{"formula": "Pt2In3", "sg": "P-3m1", "case": "Pd substituting for Pt, 1 in 18", "xc": "DFT (PBEsol)", "substitution energy [eV]": -0.04}